According to PBEsol at r²SCAN's lattice, the F_C-O_i complex in 4H-SiC (4H polytype, charge 0, Cs symmetry) has a mean distance from O to 2 Si neighbours (for the defect's O, 96-site cell, one k-point) of 1.654 Å and a mean distance from F to 2 Si neighbours (for the defect's F, 96-site cell, one k-point) of 1.779 Å.